Computed values

We ran PBE on magnesium germanium nitride (#156) (remark: doubtful: the gap is so narrow that the bands may be inverted) and found that its conduction-band effective mass is 0.12 m0. We ran LDA on ordered TlCl0.8I0.2 (#123) (remark: doubtful) and found that its conduction-band effective mass is 0.78 m0. When BiAuF4 (#65) is calculated with RPBE (remark: doubtful: it relaxed to a cell whose proportions differ from the given one's by over 8%), the conduction-band effective mass is 0.67 m0. When SnZnGe2O7 (#5) is calculated with LDA, the conduction-band effective mass is 0.25 m0. We ran PBEsol on LiNa2S3 (#38) and found that its conduction-band effective mass is 0.33 m0. When ZnMg2O3 (#187) (under biaxial strain of +1% in the (0001) plane, other dimensions fixed) is calculated with PBE, the conduction-band effective mass is 0.29 m0. We ran PBEsol on Ga2YN3 (#164) and found that its conduction-band effective mass is 0.30 m0. We ran mBJ on rock-salt rubidium hydride (#225) (biaxially strained by -3% in the (001) plane) and found that its conduction-band effective mass is 0.60 m0.